## pristine amorphous HfO2 surface, reaction Hf* + Hacac(g) → Hf(acac)* + H* (on O) at a top Hf atom (originally bonded to 5 O), 1.19 nm² cell
RPBE//r²SCAN+rVV10 results
remark: not checked against measurements; one patch of a glass that a learned potential made
reaction energy of the ligand's uptake: -1.45 eV

## Li2AgIn (F-43m), r2SCAN structure
r2SCAN results
ballistic conductance per area (across the (001) plane): 0.775 ×10¹⁵ S/m²
ballistic conductance per area (across the (110) plane): 0.752 ×10¹⁵ S/m²
ballistic conductance per area (across the (111) plane): 0.776 ×10¹⁵ S/m²

## PtBi2 (P31m), r2SCAN structure
LAK + Boltzmann transport with a constant mean free path results
remark: not checked against measurements; without dispersion, so weakly bound layers or chains may lie too far apart
transverse orbital magnetoresistance Δρ/ρ (averaged over three axes, with field times mean free path at 100 T nm): 3.9 %
transverse orbital magnetoresistance Δρ/ρ (averaged over three axes, with field times mean free path at 1000 T nm): 80 %
longitudinal orbital magnetoresistance Δρ/ρ (averaged over three axes, with field times mean free path at 100 T nm): 1.6 %
longitudinal orbital magnetoresistance Δρ/ρ (averaged over three axes, with field times mean free path at 1000 T nm): 32 %

## gas-phase reaction Hf(MeCp)2Me(OMe) + NH3 → Hf(MeCp)Me(NH2)(OMe) + MeCpH
ωB97M(2)//PBE0-D3(BJ) results
remark: not checked against measurements
reaction enthalpy at 298 K: 83.0 kJ/mol

## the aqueous equilibrium [VO2(OH)2]⁻ + C6H6O2 ⇌ [VO2(C6H5O2)(OH)]⁻ + H2O, ligand, in any protonation state: catecholate
ωB97M-V/SMD//B3LYP-D4 with 12 explicit outer waters plus a DLPNO-CCSD(T) correction found without them results
remark: not checked against measurements, and ωB97M-V/SMD's mean absolute error on binding constants is 1.8 log units; a large T1 diagnostic
log10 of the equilibrium constant at 25 °C: 0.4

## two-atom system of uncharged Rb and Ag in free space, lowest electronic state found, spin-unrestricted
scalar-relativistic r²SCAN results
net number of unpaired spins (2.4 Å apart): 0.00
net number of unpaired spins (2.6 Å apart): 0.00

## gas-phase ion-pair formation e⁻ + InMe2(NH2) → InMe2⁺ + NH2⁻ + e⁻
PBE0-D3(BJ)//ωB97X-D3(BJ) results
remark: not checked against measurements
thermochemical threshold energy at 0 K: 8.41 eV

## dried a-SiO2 with strained, exposed Si sites and 1.4 free OH/nm², tricarbonyl(trimethylenemethane)ruthenium adsorbed on a full inhibitor layer of aniline (bound by aniline → C6H6N* + H*; 1.4 per nm²), 1.45 nm² cell, gas at 10 Pa
transition-state theory on ωB97M-V//r²SCAN+rVV10 results
remark: not checked against measurements; one patch of a glass that a learned potential made; the slab has a lower form; with estimated vibrations
log10 of the equilibrium fractional coverage by the intact molecule, ignoring reactions (250 °C): -7.7

## MoP (molybdenum monophosphide) (P-6m2), unsupported (10-10) film with a thickness of 1.12 nm, made, 8 atomic layers, unlike faces with the top one P-terminated
RPBE on rescaled r²SCAN geometries results
density of states at the Fermi level: 0.749 states/(eV atom)

## Pca2₁ Hf0.5Zr0.5O2 with 12.5% Y on cation sites, compensated by vacancies on 3.12% of O sites, stress-free, one quasi-random Hf14Zr14Y4O62 cell
r²SCAN+rVV10 results
effective coordination number of O: 3.4
mean bond length of O: 2.144 Å

## two-atom system of uncharged Y and Re in free space, lowest electronic state found, relative to the separate atoms
scalar-relativistic ωB97M-V results
remark: not checked against measurements; lacks spin-orbit coupling, which matters here
interaction energy (1.1 Å apart): 136.8 eV
interaction energy (1.2 Å apart): 84.21 eV
interaction energy (1.3 Å apart): 51.45 eV
interaction energy (1.4 Å apart): 30.85 eV
interaction energy (1.5 Å apart): 17.98 eV
interaction energy (1.6 Å apart): 10.12 eV

## wurtzite zinc(II) oxide, substitutional P impurity at the O site, charge -1, atom: O with 4 Zn at 1.95 to 2.00 Å, 3.4 Å from the defect
r²SCAN ΔSCF results
remark: such values missed their lab check
core-level O 1s binding-energy shift (relative to the perfect crystal): -0.58 eV
initial-state part of the O 1s shift (relative to the perfect crystal): -0.52 eV
final-state (screening) part of the O 1s shift (relative to the perfect crystal): -0.06 eV

## HfSiO4 (hafnium orthosilicate) (I41/amd), interstitial H, net spin 1 μB at charge 0 and 0 μB at charge -1
DD-r²SCAN results
remark: one charge is never the lowest (negative U)
transition level above valence band (0/-1): 4.26 eV
transition level below conduction band (0/-1): 4.33 eV

## (100)-oriented orthorhombic Hf0.5Zr0.5O2 on amorphous SiO2, Hf atom (bonded to 6 O at 2.06 to 2.59 Å and 1 Si at 2.68 Å; 1.7 Å from the defect's centre; 1.2 Å into the orthorhombic Hf0.5Zr0.5O2 from the interface) at an O vacancy (charge -2; 0.3 Å into the orthorhombic Hf0.5Zr0.5O2 from the interface) in a stack
PBEsol ΔSCF on HSE06 geometries results
remark: atoms' shifts narrowly missed their lab check; one small model of the interface; the alloy is an ordered stand-in; the frozen core made Hf's shifts 21% too large in test molecules
core-level Hf 4f binding-energy shift (relative to the mean line inside the orthorhombic Hf0.5Zr0.5O2 without the defect): -1.35 eV
initial-state part of the Hf 4f shift (relative to the mean line inside the orthorhombic Hf0.5Zr0.5O2 without the defect): -0.79 eV
final-state (screening) part of the Hf 4f shift (relative to the mean line inside the orthorhombic Hf0.5Zr0.5O2 without the defect): -0.56 eV

## body-centered cubic wolfram, Ag substitutional
PBEsol results
remark: this method missed its lab check
change in formation energy at a hydrostatic volume change of -1.5%: 24 meV
change in formation energy at a hydrostatic volume change of +1.5%: -29 meV
change in formation energy at -2% biaxial strain in the (110) plane: 18 meV
change in formation energy at +2% biaxial strain in the (110) plane: -66 meV
change in formation energy at -1% strain under uniaxial stress along [100]: -3 meV
change in formation energy at +1% strain under uniaxial stress along [100]: -18 meV

## a-Ga2O3, H atom (neighbours Ga at 1.62 Å (which has 4 O), Ga at 1.70 Å (4 O); nearest O at 2.36 and 2.55 Å) at an O vacancy holding one H (charge -1; as H on metal; the missing O was bonded to 3 Ga; nearest metals Ga at 1.6 Å, Ga at 1.9 Å, Ga at 2.4 Å, Ga at 3.2 Å and Ga at 3.5 Å)
LAK on r²SCAN geometries results
remark: such values missed their lab check, which had only other elements; a learned potential made the glass; metals trap two of the electrons, and in HSE06 such forms are almost never as stable as charge +1
quadrupole coupling C_Q of ²H: 0.094 MHz
field-gradient asymmetry η: 0.31